Simulation summary

formula  space group  case  method  remark  result
an O vacancy in amorphous In-Ga oxide (In:Ga = 1:5)  -  180-atom sample no. 2  HISS + transition-state theory with r²SCAN prefactors  a learned potential made the glass; not checked against measurements  log10 of the defect diffusion coefficient in cm²/s for charge state +2 at 100 °C -23.1; log10 of the defect diffusion coefficient in cm²/s for charge state +2 at 200 °C -18.7; log10 of the defect diffusion coefficient in cm²/s for charge state +2 at 300 °C -15.8; log10 of the defect diffusion coefficient in cm²/s for charge state +2 at 400 °C -13.8
Si adatom on a freestanding 2H-MoS2 monolayer  -  -  dielectric-dependent range-separated hybrid r²SCAN  such values missed their lab check  (+/2+) CTL above the VBM 0.72 eV; (+/2+) CTL below the CBM 2.04 eV; ε(+2/+1) vs. vacuum -5.94 eV; (0/+) CTL above the VBM 1.43 eV; (0/+) CTL below the CBM 1.33 eV; ε(+1/0) vs. vacuum -5.23 eV
clean germanium-terminated silicon (001) surface, 2×1  -  reaction Si2H6(g) → Si2H5* + H* (dissociative adsorption) at the two atoms of one dimer (bare Ge and bare Ge), 2.36 nm² simulation cell  r²SCAN+rVV10  -  zero-point correction to Ea from the adsorbed state -0.04 eV; zero-point correction to ETS, with the separated reactants as the zero of energy -0.02 eV; ZPE shift of the initial-state adsorption energy (before reaction) 0.02 eV; ZPE correction to the reaction energy, separated reactants → product 0.02 eV
Si22C22O33H66 supercell representing low-k OSG (SiCOH) with one terminal methyl per Si  -  reaction Si-O + HF → Si-F + H-O of one molecule with one Si-O bond, at one 1.63 Å bond in a bridge with Si–O–Si angle 135°, chosen for an energetically low product, nearest neighbours 3 O and 1 C for the attacked Si and 2 Si for the leaving O  r²SCAN+rVV10  the glass is a bond-switching model  zero-point vibrational energy correction for the pre-reactive complex with respect to the separated molecule and glass 0.08 eV; ZPE(TS) − ZPE(free gas) − ZPE(empty glass) 0.03 eV; ZPE(products) − ZPE(free reactant molecule) − ZPE(empty glass) 0.09 eV
GaAs  F-43m  interstitial Cu at the intrinsic stacking fault on (111), charge +1, relative to its lowest site in the bulk on the polar fault's lower-energy side  PBEsol on rescaled r²SCAN geometries (VASP)  not checked against measurements; uncertain by about 0.005 eV from the potential step across the fault  site energy at 0.1 Å from the fault center toward the anion face, next to 3 As and 3 Ga -0.036 eV
bare Cu(111)  -  reaction HfCp(NMe2)3 → C11H22HfN3* + H* (by C-H scission; HfCp(NMe2)3 = (cyclopentadienyl)tris(dimethylamido)hafnium) at a full inhibitor layer of 1,2,4-triazole (bound by triazole → C2H2N3* + ½ H2; 5.4 per nm²), 1.48 nm² cell  r²SCAN+rVV10  not checked against measurements; the inhibitors move aside, over an unknown barrier  final-state energy with products adsorbed, relative to reactants at infinite separation -1.50 eV
conversion of Ta(NH2)F2* to Ta(HF)(NH)F* on N-terminated ε-TaN(10-11)  -  -  RPBE//rev-vdW-DF2  this method puts whole depositions too far uphill  reaction energy with each species adsorbed separately 1.60 eV
O-deficient, Mg-doped monoclinic HfO2 (P21/c), 3.12% of cation sites holding Mg and 1.56% of O sites empty for charge neutrality  -  Hf31MgO63 SQS supercell, one configuration, matched to the polar phase's (111) plane at -1% biaxial strain, own lowest-energy orientation  PBEsol  not checked against measurements; the monoclinic phase is strongly distorted  mean static dielectric constant at fixed strain 22.1; static permittivity normal to the film at fixed strain, with its long axis at about 55° to the film's normal, its twofold axis at about 55° to the film's normal and the normal within its acute angle 20.2; orientationally averaged ε∞ 4.87; lowest principal low-frequency permittivity at constant strain, electronic plus ionic 15.6; intermediate principal value of the clamped static dielectric tensor 21.2; largest eigenvalue of the static dielectric tensor at fixed strain 29.5
AlCl3 on hydroxylated w-ZnO(0001) with 5.6 bridge-bonded OH per nm²  -  not dissociated, surface concentration 0.92E14 cm-2  rev-vdW-DF2//r²SCAN+rVV10  not checked against measurements; partly dissociated, with a bond stretched by over 18%; the slab has an unscreened polarization field; counts from the monomer, though the vapour can be largely dimers; at best metastable, as a reacted form is lower in r2SCAN+rVV10; a bond of the surface opens  energy of adsorption, negative when adsorption is favorable -3.51 eV
monoclinic HfO2  P21/c  interstitial F next to interstitial H, charge 0, C1 symmetry, atom: the defect's H, with 1 O and 1 Hf as neighbours  r²SCAN  -  on-site force constant along the stiffest axis (all other atoms fixed) 45.3 eV/Å²; middle eigenvalue of the on-site force-constant matrix with all other atoms held fixed 2.78 eV/Å²; smallest eigenvalue of the on-site force-constant matrix with all other atoms held fixed 2.27 eV/Å²; harmonic zero-point energy difference (H minus D) 91 meV
bare monoclinic ZrO2(-111)  -  etch step CH3Cl(g) → CH3 (on 1 O) + Cl (on 1 Zr) (CH3Cl breaking its C-Cl bond), 1.33 nm² cell  r²SCAN+rVV10  not checked against measurements  activation energy from the adsorbed state 1.40 eV; transition-state energy relative to the separated reactants 0.62 eV; barrier height for the reverse reaction 2.11 eV; overall barrier (largest rise from any state to a later one) 1.40 eV
bare Ru(0001)  -  reaction [C2H3O2]* + MoCl5 → Cl* + [C2H3O2]MoCl4* at a full inhibitor layer of acetic acid (bound by AcOH → C2H3O2* + ½ H2; 7.6 per nm²), 1.57 nm² cell, gas at 10 Pa  transition-state theory on r²SCAN+rVV10  not checked against measurements; each molecule is taken to wait as the bound ion; the adsorbed precursor is ionized, so this holds only at about one per cell; with estimated vibrations  log10 of the pre-exponential factor for the reaction from the adsorbed state in s⁻¹ at 400 °C 11.4; log10 of the rate constant from the adsorbed state in s⁻¹ at 400 °C -5.9